BaPb3S2O10 (Cm); PBEsol (remark: doubtful: it includes the strain energy of another functional's geometry); alloy formation enthalpy from the C2/m parent compounds Pb2SO5 and Ba2SO5 -28.00 meV/atom